First-principles data

MACE-MPA-0 (machine-learned potential) predicts that Au₂CaSe₄ [I4₁/a] has a Voigt–Reuss–Hill shear modulus of 11.45 GPa, a VRH-averaged elastic modulus E of 31.62 GPa, a C11 of 52.80 GPa, a C12 of 30.24 GPa, a C13 of 40.82 GPa and a C33 of 88.47 GPa.

MACE-MPA-0 (machine-learned potential) predicts that GdO₃Ti [Pm3̄m] has a Voigt–Reuss–Hill shear modulus of 71.64 GPa, a VRH-averaged elastic modulus E of 193.0 GPa, a C11 of 355.7 GPa, a C12 of 137.2 GPa, a C44 of 53.67 GPa and a VRH Poisson's ratio of 0.347.

SevenNet-0 (machine-learned potential) gives PdNiGeSi [Pm] a Voigt–Reuss–Hill shear modulus of 33.12 GPa and a VRH-averaged elastic modulus E of 92.49 GPa.

GGA-PBEsol predicts that ordered Mg₀.₇₅Zn₀.₂₅O [Cmmm] has a Voigt–Reuss–Hill shear modulus of 107.0 GPa, a VRH-averaged elastic modulus E of 264.5 GPa, an energy difference ΔE with respect to the P4/mmm phase of -0.96 meV atom⁻¹, a VRH Poisson's ratio of 0.236 and a longitudinal sound speed in the polycrystalline material of 8.343 km/s.

r²SCAN predicts that AsGa₃P₂ [Imm2] has a Voigt–Reuss–Hill shear modulus of 54.39 GPa, a VRH-averaged elastic modulus E of 133.8 GPa, a VRH Poisson's ratio of 0.230, a Vickers hardness predicted by an empirical model of 8.213 GPa and a longitudinal sound speed in the polycrystalline material of 5.835 km/s.

rVV10 predicts that ordered TiS₀.₅SeTe₀.₅ [P3m1] has a Voigt–Reuss–Hill shear modulus of 14.15 GPa, a VRH-averaged elastic modulus E of 37.66 GPa, a C11 of 97.87 GPa, a C12 of 43.58 GPa, a C13 of 13.86 GPa and a C33 of 40.38 GPa.

PET-OMat-S (machine-learned potential) predicts that FeMnO₆SbSr [R3] has a Voigt–Reuss–Hill shear modulus of 62.73 GPa, a VRH-averaged elastic modulus E of 159.6 GPa, a C11 of 225.0 GPa, a C12 of 106.9 GPa, a C13 of 56.97 GPa and a C33 of 177.1 GPa.

MACE-MPA-0+D3(BJ) (machine-learned potential) gives C₂SiTi [P3m1] a Voigt–Reuss–Hill shear modulus of 68.96 GPa, a VRH-averaged elastic modulus E of 183.6 GPa, a C11 of 323.0 GPa, a C12 of 148.7 GPa, a C13 of 105.2 GPa and a C33 of 282.2 GPa.